Computed values

| Formula | Space group | System | observed | Theory | Remark | Result |
|---|---|---|---|---|---|---|
| CaLaCu2Ge4 | Amm2, no. 38 | - | - | DFT (PBEsol) | - | volume 19.1 Å³/atom |
| Ca6SnGeO2 | Pmma, no. 51 | (2+2) SL | - | r²SCAN+rVV10 | doubtful | theoretical band gap 0.16 eV |
| Mn2CoRhZn4 | P4/mmm, no. 123 | (2+2) SL | - | PBEsol+DMFT | - | largest lasting moment of a d shell in the paramagnet 3.439 μB; largest instantaneous moment of a d shell 3.581 μB |
| K2Ga2O2TeS | Pmm2, no. 25 | (1+1) SL | - | LAK | doubtful: it includes the strain energy of another functional's geometry | formation energy -1.29 eV/atom |
| magnesium metastannate | Cmcm, no. 63 | - | MgSnO3 (phase not stated): optical gap 3.38 eV (film, direct allowed, spray-deposited from 1:1 Mg:Sn solution, annealed at 500 C, Tauc plot) | DFT (PBEsol) | - | theoretical band gap 1.99 eV |
| USbAsO6 | Cm, no. 8 | (1+1) SL | - | r²SCAN+D3(BJ) | - | hole mass (harmonic mean over directions) 1.104 m_e |
| Sc3BiS2 | Immm, no. 71 | - | - | SevenNet-l3i5 (machine-learned potential) | - | volume 20.7 Å³/atom |
| CoNiInSb | Pmn21, no. 31 | - | - | vdW-DF-C09 | - | density of states within about 0.4 eV of the Fermi level 0.772 states/eV per atom |
| D022 VPd3 | I4/mmm, no. 139 | - | - | DFT (PBEsol) | - | formation energy -0.27 eV/atom |
| Cu3Ni3Sn2 | P-3m1, no. 164 | (2+2) SL | - | r2SCAN meta-GGA | - | formation energy -0.06 eV/atom |
| Sr2Pt4SnGeSi2 | P-4m2, no. 115 | (1+1) SL | - | MN15-L | doubtful: the cells may differ in a second way, such as a distortion that only some of them made, so their differences needn't come from the stated change | density of states within about 0.4 eV of the Fermi level 0.432 states/eV per atom |
| ScCuSi | P63/mmc, no. 194 | - | - | SevenNet-0 (machine-learned potential) | - | volume 16.0 Å³/atom |